| crystal | case | method | remark | adsorption energy before reaction (negative if bound) [eV] | reaction energy (from the separated reactants to the separated products) [eV] | reaction energy (from the separated reactants to the adsorbed products, before desorption) [eV] | desorption energy of the gaseous product [eV] |
|---|---|---|---|---|---|---|---|
| amorphous SiO2 with 4.1 OH per nm² | reaction O-H* + SiH2I2 → O-SiHI2* + H2 (first ligand exchange), 1.45 nm² cell | HSE06-D3(BJ)//r2SCAN+rVV10 with a CCSD(T) cluster correction | not checked against measurements; one patch of a glass that a learned potential made | -0.91 | -1.32 | -1.42 | 0.09 |